[r²SCAN] As1 C2 Mn4 Ni1 in P-6m2, under biaxial strain of +0.8% in the (11-20) plane (remark: doubtful): E(ε) − E(0) = 0.933 meV/atom, average in-plane normal stress (+ tensile, − compressive) = 1.299 GPa